First-principles data

Compound  System  Functional  Result
third transition state in the aqueous cleavage of the Ge-N bond of Ge(OH)3-NHGe(OH)3 (a cluster model of the oxidised surface of a nitride of Ge) by H2O2 (keeping its O-O bond)  3 further explicit waters, etchant at 1 mol/L, associative path; at this point: Ge-N breaks  ωB97M-V/SMD//B3LYP-D4  Ge-N Wiberg bond order (bond to the leaving group) 0.10; intrinsic atomic orbital partial charge on the central germanium atom 1.75 e; partial charge on the leaving nitrogen from intrinsic atomic orbital analysis -0.95 e
the first intermediate in the aqueous cleavage of the Ge-N bond of Ge(OH)3-NHGeH3 (a cluster model of germanium oxynitride) by F⁻  3 further explicit waters, etchant at 1 mol/L, associative path; at this point: adduct  ωB97M-V/SMD//B3LYP-D4  Ge-N Wiberg bond order (bond to the leaving group) 0.78; intrinsic atomic orbital partial charge on the central germanium atom 1.69 e; partial charge on the leaving nitrogen from intrinsic atomic orbital analysis -1.05 e; Ge–F Wiberg index for the newly created bond 0.38